Simulation summary

CuIn2Se3I (Cm)
functional: r²SCAN+rVV10 shifted to the HSE06 gap
refractive index at long wavelengths: 2.66
electronic permittivity: 7.08
refractive index at 589 nm: 2.98
birefringence at long wavelengths: 0.133
birefringence at 589 nm: 0.194
onset of direct absorption at 1 per μm: 1.37 eV